La$_{2}$Mg$_{6}$In$_{3}$ in P$\bar{6}$2m was studied in r2SCAN, where its imaginary part of the interband dielectric function at 0.5 eV equals 73, its imaginary part of the interband dielectric function at 0.75 eV equals 41, its imaginary part of the interband dielectric function at 1 eV equals 36, its imaginary part of the interband dielectric function at 1.25 eV equals 26, its imaginary part of the interband dielectric function at 1.5 eV equals 28 and its imaginary part of the interband dielectric function at 2 eV equals 19. Within HSE06, MgCdGa$_{4}$S$_{8}$ in P$\bar{4}$ is found to have a theoretical E$_{g}$ (direct) of 3.55 eV and a theoretical band gap including spin-orbit coupling of 3.54 eV. Within r2SCAN, SrAg2GaSn in I4mm is found to have an avg. Bader charge (Sr) of 1.42 e, an avg. Bader charge (Ag) of -0.47 e, an avg. Bader charge (Ga) of -0.12 e and an avg. Bader charge (Sn) of -0.36 e. BaPdIn$_{2}$Si in I4mm was studied in r2SCAN, where its occupation n_5p per Ba atom equals 5.9, its centre of gravity of the occupied Ba 5p states with respect to the Fermi energy equals -13.47 eV, its occupation n_4d per Pd atom equals 9.4, its centre of gravity of the occupied Pd 4d states with respect to the Fermi energy equals -3.15 eV, its occupation n_5s per In atom equals 1.2 and its centre of gravity of the occupied In 5s states with respect to the Fermi energy equals -5.38 eV. Within r2SCAN, Ni2MnAl in Fm-3m is found to have a L* of 73, a color coordinate a* of -4, a b* value of 4 and a CIELAB chroma C* of 6. NiSnTe in Pca21 was studied in r2SCAN, where its real part ε$_{1}$ of the complex permittivity for 633 nm light equals 4.6 and its imaginary part of the dielectric constant at a wavelength of 633 nm equals 34. GeVF$_{5}$ in C2/c was studied in r2SCAN+U, where its effective mass of holes at 11° to the bc-plane normal equals 1.8 m_0, its hole effective mass along the b axis equals 9.4 m_0 and its hole effective mass m$_{h}$* at 11° from [001] equals 22 m_0. Within r2SCAN+U, NbMoO4 in Cmmm is found to have an electron effective mass m* of 0.80 m_0. Within r2SCAN, La$_{2}$MnNi$_{3}$Sb$_{4}$ in P$\bar{4}$m2 is found to have an average volume per atom of 21.1 Å3/atom. DyPtIn in P$\bar{6}$2m was studied in r2SCAN, where its occupation n_5p per In atom equals 2.2 and its centre of gravity of the occupied In 5p states with respect to the Fermi energy equals -2.78 eV. Within r2SCAN+U, AgNiFeF$_{6}$ in P$\bar{3}$1c is found to have a Neel temperature of 6.3 K, a mean-field ordering temperature of 11 K, a Curie–Weiss temperature of -16 K, a spin wave (SW) bandwidth W$_{SW}$ of 3.0 meV and a speed of the fastest magnons of 0.34 km/s. Within r2SCAN, SrBiNbO$_{6}$ in P$\bar{3}$1c is found to have a shortest Nb–O bond length of 2.00 angstrom, a shortest Bi–O bond length of 2.10 angstrom and a shortest Sr–O bond length of 2.57 angstrom. K$_{2}$NpO$_{2}$Cl$_{4}$ in C2/m was studied in HSE06, where its theoretical energy gap equals 3.24 eV. Within r2SCAN+rVV10, AgCuZrTe3 in C2/m is found to have an occupation n_5s per Te atom of 1.8, a Te 5s-band center vs. VBM (occupied states) of -11.47 eV, an occupation n_5p per Te atom of 4.5 and a Te 5p-band center vs. VBM (occupied states) of -2.97 eV. C$_{12}$H$_{6}$CdF$_{2}$N$_{2}$O$_{4}$ in C2/c was studied in r2SCAN+rVV10 (remark: elastically unstable), where its crystal density equals 2.35 g/cc. Within r2SCAN+U, β-VO(SO$_{4}$) is found to have a highest spin moment in any atom-centred sphere of 0.74 μ_B and a stabilization energy of the best altermagnetic state over the best competing magnetic state of -3.6 meV per magnetic atom. Mg$_{4}$AuGa in R$\bar{3}$m was studied in r2SCAN, where its total DOS at the Fermi energy calculated with SOC equals 0.34 per eV per atom. Within r2SCAN+rVV10, Li$_{2}$NbBr$_{6}$ in R$\bar{3}$ is found to have a shortest Nb–Br bond length of 2.59 angstrom and a shortest Li–Br bond length of 2.70 angstrom. Y$_{3}$Pd$_{2}$Ga$_{4}$ in C2/m was studied in r2SCAN, where its average volume per atom equals 20.1 Å3/atom. CaBi$_{15}$Ti$_{12}$O$_{48}$ in P1 was studied in r2SCAN, where its spontaneous magnetization equals 0.012 T. YbSnI$_{4}$ in P2/m was studied in HSE06, where its theoretical E$_{g}$ (direct) equals 2.42 eV, its theoretical band gap including spin-orbit coupling equals 1.76 eV and its theoretical lowest direct bandgap including spin-orbit interaction equals 1.76 eV. Within r2SCAN, V$_{3}$W$_{3}$Cr$_{2}$ in Immm is found to have a total DOS at the Fermi energy calculated with SOC of 0.56 per eV per atom and a cohesive energy with SOC of 5.45 eV atom⁻¹. Ta$_{2}$PtAl$_{3}$ in R$\bar{3}$m was studied in r2SCAN, where its L* equals 78, its color coordinate a* equals 2, its b* value equals 0.00 and its CIELAB chroma C* equals 2. Within r2SCAN, CaLaIr$_{2}$Al in Imm2 is found to have a shortest Ir–Al bond length of 2.52 angstrom, a shortest La–Ir bond length of 3.02 angstrom and a shortest Ca–Ir bond length of 3.07 angstrom.